Calculated properties

* tetragonal beryllium cadmium tin phosphide (BeCdSn2P4) [I-4]: r²SCAN largest longitudinal e 0.02 C/m², largest longitudinal d 0.2 pC/N, largest shear d 0.9 pC/N, size of hydrostatic d 0.0 pC/N, largest longitudinal g 1.9 mV m/N, largest thickness coupling k2 0.0 %
* monoclinic lanthanum yttrium oxide (La3Y13O24) [C2]: r²SCAN largest longitudinal e 0.15 C/m², largest longitudinal d 1.0 pC/N, largest shear d 1.8 pC/N, size of hydrostatic d 0.5 pC/N, largest longitudinal g 8.1 mV m/N, largest thickness coupling k2 0.1 %
* tetragonal silver indium aluminum selenide (Ag3InAl2Se6) [I-4]: r²SCAN+rVV10 and r²SCAN largest longitudinal e 0.31 C/m², largest longitudinal d 9.0 pC/N, largest shear d 20.5 pC/N, size of hydrostatic d 0.0 pC/N, largest longitudinal g 105 mV m/N, largest thickness coupling k2 1.4 %
* orthorhombic LiMnP3O9 [P212121]: r²SCAN+U and HSE06 largest longitudinal e 0.08 C/m², largest longitudinal d 1.1 pC/N, largest shear d 2.8 pC/N, size of hydrostatic d 0.0 pC/N, largest longitudinal g 18.2 mV m/N, largest thickness coupling k2 0.1 %
* trigonal Pb3Zn3(TeO6)(PO4)2 [P321]: r²SCAN largest longitudinal e 0.47 C/m², largest longitudinal d 7.4 pC/N, largest shear d 16.5 pC/N, size of hydrostatic d 0.0 pC/N, largest longitudinal g 36.1 mV m/N, largest thickness coupling k2 0.9 %
* BaMo2TeO9 [P21]: r²SCAN largest longitudinal e 1.34 C/m², largest longitudinal d 20.6 pC/N, largest shear d 47.4 pC/N, size of hydrostatic d 9.1 pC/N, largest longitudinal g 80.6 mV m/N, largest thickness coupling k2 8.2 %
* tetragonal HfZrSi2O8 [I-4m2]: r²SCAN largest longitudinal e 0.02 C/m², largest longitudinal d 0.1 pC/N, largest shear d 0.2 pC/N, size of hydrostatic d 0.0 pC/N, largest longitudinal g 0.7 mV m/N, largest thickness coupling k2 0.0 %
* monoclinic zirconium vanadium selenide (ZrV2Se4) [Cm]: r²SCAN and PBEsol+U largest longitudinal e 0.53 C/m², largest longitudinal d 5.3 pC/N, largest shear d 7.0 pC/N, size of hydrostatic d 0.6 pC/N, largest longitudinal g 32.6 mV m/N, largest thickness coupling k2 1.3 %